At the ωB97X level, TlBiSTe (R3m) shows a calculated minimum direct band gap of 4.443 eV. According to GW (G0W0 from PBE), CaC₂ (P1̄) has a calculated minimum direct band gap of 4.328 eV.